Calculated properties

* ScMg$_{2}$ZrAg$_{2}$Au$_{2}$ (P$\bar{4}$m2): r2SCAN meta-GGA field gradient Vzz (Sc) 0.19 ×10²¹ V/m², field gradient's asymmetry (Sc) 0.00, quadrupole coupling size (Sc) 1.01 MHz, highest NQR line (Sc) 0.216 MHz, field gradient Vzz (Zr) -0.86 ×10²¹ V/m², field gradient's asymmetry (Zr) 0.00